a Si dangling bond (backed by three C) near the interface of Al2O3 on 4H-SiC(0001), 0.8 Å into the 4H-SiC from interface 1, the Si face, (0001), of 4H-SiC against Al2O3, total charge 0, reaction: Si• + NH3 → Si-NH2 + H | LC-ωPBE (remark: one path at one site in one model; an end point may not be fully relaxed; not checked against measurements) | energy of the final state relative to the neutral dangling bond alone and NH3 in the gas: -0.26 eV